- TiV5W6 (Immm): DFT-HSE06 (remark: doubtful: it includes the strain energy of another functional's geometry) ΔH_f 0.0 eV per atom
- Sn5BiSe6 (C2/m): PET-OMat-S (machine-learned potential) ΔH_f -0.4 eV per atom
- Sc8Sn2SeS5 (Immm): DFT-r2SCAN ΔH_f -1.7 eV per atom
- In2Al5GaP6Sb2 (Cm): vdW-DF2 (remark: doubtful: it includes the strain energy of another functional's geometry) ΔH_f -0.4 eV per atom
- SrTaNO2 (Ima2): DFT (LDA) (remark: doubtful: it includes the strain energy of another functional's geometry) ΔH_f -2.8 eV per atom
- Ti2FePtSb2 (I-42d): r2SCAN+rVV10 ΔH_f -0.7 eV per atom
- Sc10BC (C2/m): DFT-PBEsol ΔH_f -0.1 eV per atom
- IrRuNi6Ge2Si6 (R3): DFT (LDA) (remark: doubtful: it includes the strain energy of another functional's geometry) ΔH_f -0.5 eV per atom